Computed values

- Sn2Si5Ge7 (P1, no. 1), neutral Si antisite on the Sn site (site 1 of 2), 28-atom cell, from the pure elements: GGA-PBEsol formation energy E_f -0.09 eV
- ordered In0.25Al0.75As0.5Sb0.5 (R3m, no. 160), (11-20) surface plane, 8.5 Å film: r²SCAN electron affinity (EA) 4.00 eV
- InSbSTe2 (P1, no. 1), neutral Te-site vacancy (site 2 of 4), 30-atom cell, from the pure elements: r2SCAN+D3(BJ) formation energy E_f 1.21 eV
- AlZr6As2, thin (10-10)-oriented layer, about 13 Å thick (on the ordered crystal's own axes), with Ti for the outermost Zr: HISS magnetic moment 0.19 μ_B/atom
- Pd2In (Pnma), (001) surface, 12.4 Å film: HSE06 E_vac − E_F 4.25 eV
- Tl2PdBr6 (Fm-3m, no. 225): PET-MAD-S 1.6 (machine-learned potential) polycrystalline shear modulus in the Voigt-Reuss-Hill approximation 8.72 GPa, VRH Young's modulus 22.54 GPa, elastic stiffness c11 27.23 GPa, elastic stiffness c12 13.49 GPa, elastic stiffness c44 10.23 GPa, highest zone-center phonon frequency of the computed cell 257.6 cm-1
- CoRh (P4/mmm, no. 123), (110) surface plane, 9.2 Å film: PBEsol+SOC E_vac − E_F 4.90 eV
- SnGaAg14 (Amm2, no. 38), neutral Ag-site vacancy (site 5 of 7), 32-atom cell: HSE06 N(E) within ~0.4 eV of E_F 0.261 states/eV per atom
- FeNi3 (P6_3/mmc, no. 194), (0001) surface plane, 4.0 Å film: r2SCAN+rVV10 N(E) within ~0.2 eV of E_F 0.856 states/eV per atom, degree of spin polarisation around E_F -61.00 %, maximum site-projected spin moment 3.244 μB
- AlTa4C3 MAX phase: HSE06 N(E) within ~0.4 eV of E_F 0.266 states/eV per atom
- MnCuYTe3 (Cmcm, no. 63), 2D sheet, 1 layer: PBEsol+DMFT calculated energy band gap 0.00 eV
- Hg4Mg2SeS5 (P1, no. 1): GGA-PBEsol longitudinal sound velocity v_l (polycrystalline) 3.600 km s⁻¹, isotropic aggregate V_S 1.619 km s⁻¹, θ_D from the mean sound velocity 186.1 K
- RhFe5 (C2/m, no. 12): r²SCAN heat of formation -0.11 eV atom⁻¹
- gamma′-AlNi3 (Pm-3m, no. 221): LDA (remark: doubtful: it includes the strain energy of another functional's geometry) heat of formation -0.47 eV atom⁻¹; vs expt.: formation enthalpy -153.1 kJ/mol (cubic, 298 K)
- Hf4RuZn3 (P4/mmm), (110) surface, 4.6 Å film: r²SCAN E_vac − E_F 4.22 eV
- Al9Sc2Mg (P4/mmm, no. 123), neutral Mg antisite on the Sc site, 48-atom cell: r²SCAN N(E) within ~0.4 eV of E_F 0.344 states/eV per atom
- rock-salt MgSe: MS1 mean atomic volume 20.6 Å^3/atom
- CaMgSbI (R-3m), sheet, 1 layer: r2SCAN+D3(BJ) electron affinity (EA) 3.54 eV
- AgCrTiS4 (I212121), Sb substituting for Ti, 1 in 4: revTPSS (remark: doubtful) net μ_spin per cell 0.076 μB, maximum site-projected spin moment 2.798 μB
- CrB-type NbB (Cmcm, no. 63), (100) surface plane, 6.6 Å film: optB88-vdW E_vac − E_F 4.34 eV; vs expt.: NbB (Cmcm): work function 3.61 eV (298 K)
- Zr2PS2 (R-3m, no. 166): BEEF-vdW heat of formation -1.50 eV atom⁻¹
- Cd3AgPS6 (Cc, no. 9), neutral Li in an interstitial position, 44-atom cell, from the pure elements: r²SCAN formation energy E_f -0.50 eV
- double perovskite AuAgCs2Cl6 (I4/mmm, no. 139), (100) surface plane, 14.4 Å film: vdW-DF3-opt2 (remark: doubtful: it includes the strain energy of another functional's geometry) surface energy γ 0.22 J/m2
- MgZn3SeTe3 (Cm), neutral Se-on-Te antisite (next to 2 Mg and 2 Zn), 32-atom cell: GGA-PBEsol calculated largest energy gap near the Fermi level 0.933 eV, calculated energy gap between occupied and unoccupied states 0.933 eV